crystal, symmetry, case, method, remark, result, experiment
Pb2Cd2SnSe5, No. 12, "neutral Sn_{Se} center (next to 6 Pb), periodic cell with 30 atoms", DFT (r2SCAN), "doubtful: the moment doesn't fit the electron count, so bands are partly filled on this k-mesh", net spin moment of the cell 0.887 μB; largest spin moment on one atom 0.107 μB, -
Zr6InC, R-3, "B substituting for C, 1 in 4", WC, "doubtful: the average over energy may be far from the value at the Fermi level itself, and can even change the other way", density of states within about 0.4 eV of the Fermi level 1.018 states/eV per atom, -
PoSbBr, No. 156, -, rVV10, -, shear modulus (Hill average) 15.53 GPa; Young's modulus (Hill average) 40.01 GPa; elastic constant C11 57.26 GPa; elastic constant C12 18.17 GPa; elastic constant C13 22.75 GPa; elastic constant C33 43.22 GPa, -
ordered Ta0.5Nb2.5Ir, No. 115, -, r2SCAN+SOC, -, density of states within about 0.4 eV of the Fermi level 0.648 states/eV per atom, -
Al2GeS, No. 122, -, EV93, -, electron effective mass 0.36 electron masses, -
powellite (calcium molybdate), -, "Na_{Ca} center, substitution level 1/8", optB86b-vdW, doubtful: it includes the strain energy of another functional's geometry, substitution energy 5.52 eV, -
chalcopyrite zinc silicon arsenide, -, "Ni_{Zn} center, substitution level 1/8", DFT (PBEsol), "doubtful: the moment doesn't fit the electron count, so bands are partly filled on this k-mesh", calculated widest gap near the Fermi level 0.660 eV; calculated gap between filled and empty levels 0.000 eV, undoped ZnSiAs2 (I-42d): band gap 1.74 eV
Mg3Zn4O7, No. 44, "Ca_{Mg} center (site 2 of 2), substitution level 1/6", MS-B86bl, doubtful: it includes the strain energy of another functional's geometry, substitution energy 0.08 eV, -
Ti8Al3, No. 12, -, DFT (r2SCAN), -, lattice constant a 9.374 Å; lattice constant b 3.914 Å; lattice constant c 10.24 Å, -
Hf2ZrAlN, No. 36, -, MS-PBEl, -, density of states within about 0.4 eV of the Fermi level 0.516 states/eV per atom; energy of mixing from Hf3AlN and Zr3AlN in the Cmcm structure 0.031 meV/atom, -
Cs2KMoBrCl5, No. 107, -, DFT (r2SCAN), doubtful, hole mass (harmonic mean over directions) 3.398 m_e, -
rock-salt cadmium selenide, -, "Li_{Cd} center, 6.25% Li-doped", DFT (r2SCAN), -, lattice constant a 5.682 Å; mean distance from the doped site to its 6 nearest neighbours 2.873 Å; change in volume per atom -0.740 %, -
PtAg2, P-3m1, "(10-11) surface, 4.6 Å film", r2SCAN+SOC, -, density of states within about 0.2 eV of the Fermi level 0.479 states/eV per atom, -
MgScPd4Sn2(11-20) surface, No. 166, slab thickness = 6.8 Å, DFT (PBEsol), -, surface energy 1.16 J/m², -
Ti3PtO, No. 140, "neutral V_{Ti} center (14-fold site), periodic cell with 40 atoms", BLYP, -, density of states within about 0.4 eV of the Fermi level 0.910 states/eV per atom, -
In3Al2N2P3, No. 44, -, DFT (PBEsol), -, electron effective mass 0.09 electron masses, -
MnFeNiGa, F-43m, -, DFT (PBEsol), -, lowest optical phonon at the zone centre (negative if imaginary) 212.7 cm⁻¹, -
MgLaNi2Ga2(11-20) surface, No. 164, slab thickness = 4.2 Å, PET-OMat-S (machine-learned potential), -, surface energy 1.01 J/m², -
RbCdInCl6, No. 149, "neutral H_{i} center, periodic cell with 27 atoms", mTASK, -, net spin moment of the cell 1 μB; largest spin moment on one atom 0.435 μB, -
ZnSnO3, Pnc2, "(010) surface, 7.8 Å film", hybrid DFT (HSE06), -, calculated band gap 2.63 eV, ZnSnO3 (phase not stated): band gap 3.5 eV (1e+20 carriers per cm³)
V11Pt, Immm, "(001) surface, 6.2 Å film", r2SCAN+SOC, -, density of states within about 0.2 eV of the Fermi level 1.410 states/eV per atom, -
HfZrNb2Sn2, I4mm, "neutral Nb-on-Sn antisite (next to 1 Hf, 4 Nb and 4 Zr), 30-atom cell", DFT (PBEsol), -, density of states within about 0.4 eV of the Fermi level 0.644 states/eV per atom, -
CuIrS2, No. 10, -, MACE-MPA-0 (machine-learned potential), -, lowest optical phonon at the zone centre (negative if imaginary) 64.85 cm⁻¹, -
perovskite LuGaO3, Pnma, "(100) surface, 11.0 Å film", r2SCAN+rVV10, -, surface energy 1.77 J/m², -
SrCeI4, No. 15, -, DFT (PBEsol), doubtful, density of states within about 0.4 eV of the Fermi level 1.327 states/eV per atom, -
KFeAgF6, C2, "(100) surface, 11.8 Å film", hybrid DFT (HSE06), -, largest spin moment on one atom 4.195 μB, -
Li5ReN4, Pmmn, "(010) surface, 6.7 Å film", hybrid DFT (HSE06), -, calculated smallest direct gap 3.361 eV, -
RbAgH2Br4, I222, "(010) surface, 12.1 Å film", HISS, -, electron affinity 2.30 eV, -
strontium metatantalate (SrTa2O6), No. 162, "(11-20) slab, slab thickness = 10.6 Å", r2SCAN+D3(BJ)-ATM, -, electron affinity 3.29 eV, -
NbFe3Ga2(10-10) surface, No. 164, slab thickness = 7.1 Å, PBEsol+DMFT, -, largest lasting moment of a d shell in the paramagnet 1.537 μB; largest instantaneous moment of a d shell 2.149 μB; mass enhancement of the quasiparticles 2.732, -
ScPt3Ga3, No. 148, "neutral Pt_{i} center, periodic cell with 28 atoms", DFT (r2SCAN), -, largest shift of a host atom 0.196 Å, -
Hg2SnGeAs3P, No. 1, -, DFT (r2SCAN), -, density 6.731 g/cm³; mean distance to the nearest neighbour 2.465 Å; lattice constant a 5.987 Å; lattice constant b 6.010 Å; lattice constant c 7.170 Å; mean distance from As to its 4 nearest neighbours 2.601 Å, -